Simulation summary

Within r2SCAN+rVV10, amorphous Si18.8P10.3K5.1O65.8 (remark: a learned potential made the glass; the cells have voids) is found to have a harmonic heat capacity (500 K) of 0.939 J/(g K) and a harmonic heat capacity (600 K) of 0.998 J/(g K). Within r2SCAN+rVV10, amorphous SiCN:H (17 at.% Si, 15 at.% C, 18 at.% N and 50 at.% H, 1.943 g/cm3) (remark: a learned potential made the glass) is found to have a harmonic heat capacity (500 K) of 1.53 J/(g K) and a harmonic heat capacity (600 K) of 1.68 J/(g K). amorphous Hf28.2Sc6.2O65.6 was studied in r2SCAN+rVV10 (remark: a learned potential made the glass), where its harmonic heat capacity (100 K) equals 0.123 J/(g K), its harmonic heat capacity (150 K) equals 0.185 J/(g K), its harmonic heat capacity (200 K) equals 0.234 J/(g K), its harmonic heat capacity (250 K) equals 0.270 J/(g K), its harmonic heat capacity (300 K) equals 0.297 J/(g K) and its harmonic heat capacity (400 K) equals 0.331 J/(g K). Within r2SCAN+rVV10, amorphous Hf16.3Ti10.1Lu8.3O65.3 (remark: a learned potential made the glass) is found to have a harmonic heat capacity (100 K) of 0.133 J/(g K), a harmonic heat capacity (150 K) of 0.200 J/(g K), a harmonic heat capacity (200 K) of 0.253 J/(g K), a harmonic heat capacity (250 K) of 0.292 J/(g K), a harmonic heat capacity (300 K) of 0.321 J/(g K) and a harmonic heat capacity (400 K) of 0.358 J/(g K). amorphous Si41C25B23H11 at 2.275 g/cm³ was studied in r2SCAN+rVV10 (remark: a learned potential made the glass), where its harmonic heat capacity (100 K) equals 0.232 J/(g K), its harmonic heat capacity (150 K) equals 0.423 J/(g K), its harmonic heat capacity (200 K) equals 0.596 J/(g K), its harmonic heat capacity (250 K) equals 0.742 J/(g K), its harmonic heat capacity (300 K) equals 0.860 J/(g K) and its harmonic heat capacity (400 K) equals 1.03 J/(g K). Within r2SCAN meta-GGA, amorphous Ni63Zr37 (remark: a learned potential made the glass) is found to have a harmonic heat capacity (100 K) of 0.228 J/(g K), a harmonic heat capacity (150 K) of 0.285 J/(g K), a harmonic heat capacity (200 K) of 0.312 J/(g K), a harmonic heat capacity (250 K) of 0.325 J/(g K), a harmonic heat capacity (300 K) of 0.333 J/(g K) and a harmonic heat capacity (400 K) of 0.342 J/(g K). amorphous SiNO (atomic ratio Si:N:O = 65:30:5, 2.504 g/cm3) was studied in r2SCAN+rVV10 (remark: a learned potential made the glass), where its harmonic heat capacity (100 K) equals 0.233 J/(g K), its harmonic heat capacity (150 K) equals 0.396 J/(g K), its harmonic heat capacity (200 K) equals 0.531 J/(g K), its harmonic heat capacity (250 K) equals 0.636 J/(g K), its harmonic heat capacity (300 K) equals 0.719 J/(g K) and its harmonic heat capacity (400 K) equals 0.832 J/(g K). Within r2SCAN+rVV10, amorphous GeSbSeS (atomic ratio Ge:Sb:Se:S = 14:20:50:16) (remark: a learned potential made the glass) is found to have a harmonic heat capacity (500 K) of 0.308 J/(g K) and a harmonic heat capacity (600 K) of 0.310 J/(g K).